Calculated properties

With RPBE//r²SCAN+rVV10, we obtain for the removal of one surface atom as AlF3(g) on AlN(10-10), with one OH on each top Al and one H on each top N, after adsorbing 4.3 HF per nm² (0.93 nm^2 surface supercell) (remark: not checked against measurements; a rebuilt layer, which a real surface needn't reach; an upper bound; the starting surface has a lower form) an E_removal (easiest site found, any ligands from the surface) of 2.65 eV.

Calculations on cyclo[C(C(CH)(CH3))CHCHC(CH3)CHCH]_ad + O_ad → cyclo[C(C(C)(CH3))CHCHC(CH3)CHCH]_ad + OH_ad on the (0001) surface of Ru with rev-vdW-DF2 (remark: not checked against measurements) yield a reaction energy relative to isolated adsorbed species, without coadsorbate interactions of 0.50 eV.

Calculations on Mn interstitial migration in dimolybdenum nitride (Mo2N) [I41/amd, No. 141] with r2SCAN yield a QTAIM charge of Mn in the ground-state configuration of -0.20 e, a magnetic moment of the manganese atom in the minimum-energy configuration of 0.0 μ_B, a ground-state relaxation volume of 15.0 Å³, a shortest Mn–N interatomic distance in the most stable configuration of 2.03 Å and a shortest Mn–Mo interatomic distance in the most stable configuration of 2.13 Å.

With LDA, we obtain for tetragonal P42/nmc Hf0.5Zr0.5O2 with Mg substituting 3.12% of the cation sites and charge-compensating vacancies on 1.56% of the O sites (epitaxially strained to the (111) plane of the polar phase at 0% biaxial strain, in its own lowest-energy orientation, single Zr16Hf15MgO63 SQS) (remark: not checked against measurements) a pseudocubic short-axis length of 5.017 Å, a b_pc (a_pc ≤ b_pc ≤ c_pc) of 5.017 Å and a long-axis lattice parameter of the pseudocubic cell of 5.109 Å.